| Crystal | Symmetry | Theory | Remark | Result |
|---|---|---|---|---|
| monoclinic Sr2N2I | C2/c | r2SCAN | - | formation energy relative to the convex hull 2 meV/atom; cohesive energy per atom 3.99 eV atom⁻¹; mass density 4.69 g cm⁻³; formation energy E_f calculated with spin–orbit coupling (SOC) -1.104 eV atom⁻¹ |
| NbPd4Ge | C2/c | r2SCAN | - | unscreened free-carrier plasma energy ħω_p 2.91 eV; smallest principal value of unscreened ħω_p 2.33 eV; solar absorptance at zero transmittance 42 %; fraction of daylight transmitted by a 10-nm-thick film 17 %; hyperbolic spectral bandwidth Δ(ħω) 0.00 eV; average imaginary part of the interband relative permittivity (800–2500 nm) 38 |
| monoclinic magnesium aluminum bromide (MgAl2Br8) | C2/c | r2SCAN+rVV10 | - | shortest Al–Br distance 2.26 angstrom; shortest Mg–Br distance 2.66 angstrom |
| rhombohedral scandium monoxide (ScO) | R-3m | r2SCAN | - | unscreened free-carrier plasma energy ħω_p 1.72 eV; smallest principal value of unscreened ħω_p 0.70 eV; lowest plasmon frequency 3.39 eV; width of the transparent window on the high-energy side of the plasmon 0.77 eV; plasmonic quality factor −ε1/ε2 at 633 nm 0.25; solar absorptance at zero transmittance 59 % |
| PtAu2Zn8 | C2/m | r2SCAN | - | E_form -0.17 eV atom⁻¹ |
| monoclinic Sr3Ca5Mn7FeO24 | Cm | r2SCAN+U | - | magnetic moment per atom 0.17 Bohr magnetons per atom |
| Hf2N | P-3m1 | r2SCAN | - | average atomic basin volume of hafnium from Bader analysis 16.6 Å^3; average atomic basin volume of nitrogen from Bader analysis 12.0 Å^3 |
| TiNbVMo | F-43m | r2SCAN | - | wavelength at the reflectance minimum 620 nm; dip reflectivity R_dip 52 % |
| tetragonal scandium vanadium germanide (ScVGe) | P4/nmm | r2SCAN | - | elastic constant C11 153 GPa; elastic constant C12 136 GPa; elastic constant C13 70.7 GPa; elastic constant C33 228 GPa; elastic constant C44 76.6 GPa; elastic constant C66 122 GPa |
| orthorhombic ditellurium bromide (Te2Br) | Pnma | r2SCAN+rVV10 | - | mean Bader charge on tellurium atoms 0.25 e; mean Bader charge on bromine atoms -0.51 e |
| orthorhombic VRhPd intermetallic | Cmcm | r2SCAN | - | V/N 13.9 Å³ per atom |
| orthorhombic scandium gold nitride (Sc2AuN) | Cmcm | r2SCAN | - | wavelength at the reflectance minimum 620 nm; dip reflectivity R_dip 37 % |
| Sc3Ag2Al4 | C2/m | r2SCAN | - | N_3d(EF) of Sc in states/(eV·Sc atom) 1.13; N_4d(EF) of Ag in states/(eV·Ag atom) 0.091; N_3p(EF) of Al in states/(eV·Al atom) 0.30 |
| monoclinic PdSeBr3 | C2/c | r2SCAN+rVV10 | - | E_form -0.25 eV atom⁻¹ |
| NaMgVCl6 | P-31c | r2SCAN+U | - | θCW 0.42 K |
| rhombohedral magnesium palladium arsenide (Mg4Pd3As) | R-3m | r2SCAN | - | L* 84; a* value -2; CIELAB b* 4; CIELAB chroma C* 5 |
| hexagonal manganese indium carbide (Mn2InC) | P63/mmc | r2SCAN | metallic, and in good metals electrons carry most of the heat | B/G 1.50; vl 5.80 km s⁻¹; transverse elastic wave velocity vt 3.45 km s⁻¹; average sound velocity 3.82 km s⁻¹; Debye temperature 485 K; minimum lattice thermal conductivity κ_min 1.3 W m-1 K-1 |
| triclinic thallium copper tin fluoride (TlCu2SnF8) | P-1 | r2SCAN | - | magnitude of the Cu spin magnetic moment with spin-orbit coupling 0.42 μB; total spin magnetic moment with spin-orbit coupling 1.00 μB per formula unit |
| monoclinic strontium chromium oxide (Sr3Cr2O8) | C2 | HSE06 | - | calculated electronic band gap 2.28 eV |
| W3Pt2N | P4132 | r2SCAN | - | reflectance at 450 nm 58 %; reflectance at 550 nm 58 %; reflectance at 633 nm 61 %; reflectance at 650 nm 62 % |
| Zr2IrSi2 | Immm | r2SCAN | - | reflectance at 450 nm 45 %; reflectance at 550 nm 49 %; reflectance at 633 nm 50 %; reflectance at 650 nm 50 % |
| orthorhombic Y5Mg8Cu5 intermetallic | Pmma | r2SCAN | - | Y 4d electron count per atom (filled states) 2.4; centroid of the occupied Y 4d PDOS (EF = 0) -1.62 eV; Cu 3d electron count per atom (filled states) 9.8; centroid of the occupied Cu 3d PDOS (EF = 0) -3.18 eV |
| YPt2Ag | I4/mmm | r2SCAN | - | resistivity–mean free path product along the worst axis 16.9 ×10⁻¹⁶ Ω m² |
| TaNb4B6 | Cmmm | r2SCAN | - | average atomic basin volume of tantalum from Bader analysis 11.5 Å^3; average atomic basin volume of niobium from Bader analysis 12.9 Å^3; average atomic basin volume of boron from Bader analysis 9.2 Å^3 |